Computed values

| Compound | Space group | Functional | Average distance from Mo to its 8 nearest neighbors [Å] | Average distance from W to its 8 nearest neighbors [Å] |
|---|---|---|---|---|
| W₅MoNb₄Al₂ | Cm | PBEsol | 2.762 | 2.754 |